Simulation summary

| Formula | Space group | Functional | L* (CIELAB colour) | CIELAB a* | CIELAB yellow-blue coordinate b* | C* (CIELAB color) |
|---|---|---|---|---|---|---|
| TiNiRhIn | F$\bar{4}$3m | r²SCAN | 74 | 4 | -6 | 7 |
| Y$_5$Ir$_4$Sn | P4/mmm | r²SCAN | 76 | 4 | 11 | 11 |
| Mg$_6$RhSb$_2$ | P$\bar{6}$2m | r²SCAN | 74 | 0.00 | 7 | 7 |
| Pt5AgP2 | Immm | r²SCAN | 77 | -2 | 4 | 5 |
| TiTe$_2$ | R$\bar{3}$m | r²SCAN+rVV10 | 64 | -3 | -2 | 4 |
| VFe$_6$Sn | P4/mmm | r²SCAN | 79 | 0.00 | -2 | 2 |
| Sc$_3$Hf$_2$TiN$_6$ | C2/m | r²SCAN | 71 | 26 | 50 | 57 |
| Zr$_2$B | R3m | r²SCAN | 78 | 5 | 2 | 5 |
| CeRh2 | Fd-3m | r²SCAN | 83 | 0.00 | 3 | 3 |
| AgBr$_2$ | C2/m | r²SCAN+rVV10 | 70 | -3 | 15 | 15 |
| TiCrMn2 | P4/mmm | r²SCAN | 71 | 3 | 2 | 4 |
| Sr$_2$Pt$_3$AgSi$_4$ | P$\bar{4}$m2 | r²SCAN | 81 | -1 | 13 | 13 |
| NiRh$_3$Pt$_4$ | I4/mmm | r²SCAN | 89 | 0.00 | 2 | 2 |
| Ag$_2$SnSe$_3$ | Imm2 | r²SCAN+rVV10 | 57 | 3 | 2 | 4 |
| Ni2P | Fm-3m | r²SCAN | 71 | 4 | -1 | 5 |
| Ba2PtSb2 | C2/m | r²SCAN+rVV10 | 68 | 1 | 1 | 1 |